Simulation summary

With DFT-HSE06, we obtain for Ta_{i} in sapphire (alumina) (charge +1, spin 1, about S6 symmetry, nucleus: Al with 6 O at 1.79 to 2.23 Å, 2.3 Å from the atom with the most spin, mean of 2 alike) (remark: the isotropic part lacks core polarization) an isotropic component of the aluminum-27 hyperfine interaction of -27.4 MHz and a ²⁷Al anisotropic hyperfine constant b (A∥ = a + 2b) of 0.28 MHz.
With r2SCAN on HSE06 geometries, we obtain for Hf on Al's site next to Hf on Al's site in wurtzite AlN (P63mc) (charge -1, spin 1/2, about Cs symmetry, nucleus: Al with 4 N at 1.85 to 1.91 Å, 3.34 Å from the atom with the most spin, mean of 2 alike) (remark: the isotropic part lacks core polarization) an isotropic component of the aluminum-27 hyperfine interaction of 5.09 MHz and a ²⁷Al anisotropic hyperfine constant b (A∥ = a + 2b) of 0.32 MHz.